Simulation summary

atomic chlorine overlayer on the platinum (111) surface, surface cell area 1.29 nm² / r²SCAN+rVV10//rev-vdW-DF2 / ΔE_f per adsorbate at 10.1 nm^-2 vs. Cl2(g), mean: -1.27 eV / ΔE_f per adsorbate at 10.9 nm^-2 vs. Cl2(g), mean: -1.15 eV / ΔE_f per adsorbate at 14.8 nm^-2 vs. Cl2(g), mean: -0.60 eV
B3 aluminum arsenide, Al(As) defect, global-minimum configuration found for each charge state / HSE06 (remark: not checked against measurements) / algebraically smallest eigenvalue of P_ij, the elastic dipole tensor, in the 0 charge state (positive if the crystal expands): 2.6 eV / intermediate eigenvalue of the elastic dipole tensor in charge state 0 (positive for lattice expansion): 3.6 eV / largest eigenvalue of the defect force-dipole tensor at charge 0 (positive when the defect expands the lattice): 8.4 eV
diamond cubic Si in Fd-3m, C on Si's site next to Te on Si's site, charge +1, C3v symmetry, atom: the defect's C, with 3 Si as neighbours / r²SCAN / on-site IFC along the stiffest principal axis (rest of the lattice fixed): 18.5 eV/Å² / second-largest eigenvalue of the single-atom Hessian (all other atoms frozen): 18.2 eV/Å² / smallest eigenvalue of the on-site force-constant matrix with all other atoms held fixed: 5.15 eV/Å²
a-Y2O3/a-SiO2 stack, Y atom (bonded to 6 O at 2.13 to 2.67 Å; 0.5 Å into the amorphous Y2O3 from the interface) in a stack / HSE06 (remark: one small model of the interface) / ground-state Y partial charge from intrinsic atomic orbitals: 1.33 e
aminated monoclinic HfO2(001), with 3.8 bridging NH2 and 3.8 bridging OH per nm², after replacing 0.9 NH2 per nm² by Br, 1.05 nm² cell / r²SCAN+rVV10 (remark: a rebuilt layer, which a real surface needn't reach; from a provisional projection; the starting surface has a lower form) / arithmetic mean of the Br-Hf ICOHP over added Br atoms bonded to 1 Hf: -3.27 eV / mean bromine–hafnium bond order (ICOBI) for added bromine bound to 1 Hf: 0.58
acetylacetone (enol) adsorbed on fluorinated α-Al2O3(0001), with 15.3 bridging F per nm², adsorbed without dissociation, 0.73/nm² / HSE06-D3//r²SCAN+rVV10 (remark: not checked against measurements) / adsorption energy (negative if bound): -0.52 eV
CH2CH* → CH2* + CH* on Ru(0001) / RPBE//rev-vdW-DF2 / activation energy (E_a) relative to the adsorbed reactant state: 1.02 eV
In-Ga-O in the amorphous phase (In:Ga at. ratio 1:2), O vacancy (charge +1; the missing O was bonded to 2 In and 1 Ga; nearest metals Ga at 1.9 Å, In at 2.7 Å, Ga at 3.0 Å, Ga at 3.2 Å and In at 3.2 Å) / HSE06 on r²SCAN geometries (remark: not checked against measurements; a learned potential made the glass; it may ionize in a larger cell; this form is never the stable one in HSE06) / RMS field spread σ_B of the whole In, Ga and H EPR hyperfine pattern about its center of gravity: 162.6 mT / rms width of the whole ESR spectrum from In, Ga and H hyperfine coupling with the dominant nucleus omitted: 21.0 mT / spin PR (fraction of the ~180-atom supercell): 0.018
gaseous Pt(OH)⁻, singlet, anion of: hydroxoplatinum / ωB97X-D3(BJ) / harmonic frequency 1 of 3 (lowest to highest): 598 1/cm / harmonic frequency 2 of 3 (lowest to highest): 903 1/cm / harmonic frequency 3 of 3 (lowest to highest): 3795 1/cm
CH3I(a) → CH3(a) + I(a) on the W(110) facet / rev-vdW-DF2 / C–I distance in the transition state, breaking bond: 2.64 Å / abs(ν_imag) at the TS, rigid slab: 202 1/cm / net atomic Bader charges summed over the adsorbate in the transition state: -0.33 e / zero-point vibrational energy correction to the forward reaction barrier: -0.06 eV
an isolated pair of neutral In and Ba atoms, lowest electronic state found, relative to the separate atoms / scalar-relativistic ωB97M-V (remark: not checked against measurements) / energy relative to the separated atoms at R = 2.4 Å: 2.025 eV / energy relative to the separated atoms at R = 2.6 Å: 0.726 eV / energy relative to the separated atoms at R = 2.8 Å: 0.075 eV
O-deficient site (V_O) with added N close to the a-HfO2/a-InGa3Zn2O8 interface, 1.0 Å from interface 1 on the amorphous HfO2 side / HSE06 (remark: one site in one model; this method missed its lab check) / A_iso(14N) of the atom with the highest spin population, q = +4: 41.2 MHz